Calculated properties

| Crystal | Space group | Case | Theory | Remark | Result |
|---|---|---|---|---|---|
| Au5Ga | R32 | -1% biaxial strain in the (11-20) plane | MACE-MPA-0 (machine-learned potential) | - | strain energy per atom 0.390 meV per atom; ⟨σ∥⟩ (tension positive) -0.372 GPa |
| CdZnMn4O8 | F222 | - | LDA+U | - | net spin moment 0.00 μB per atom |
| tetragonal manganese cobalt nitride Mn2Co2N | P4/mmm | -2% biaxial strain in the (110) plane | r2SCAN meta-GGA | - | electronic density of states near the Fermi level (within about 0.2 eV) 0.670 states/eV per atom; spin polarization around the Fermi energy -7.55 %; largest local spin magnetic moment μ_spin 3.077 μB |
| ordered In0.5Ga0.5S | - | nanosheet, -1% biaxial strain in its plane | DFT (PBE) | without LO-TO splitting | ω_max(Γ) 327 1/cm |